corundum (alumina), substitutional Sn impurity at the Al site, net spin 1 μB at charge 0 and 0 μB at charge -1 | HISS (remark: one charge is never the lowest (negative U); such barriers missed their lab check, and real ones can be far lower) | electron capture barrier E_b (classical, CCD, initial charge state q = 0): 0.24 eV | E_b (Marcus), electron capture, q = 0: 0.25 eV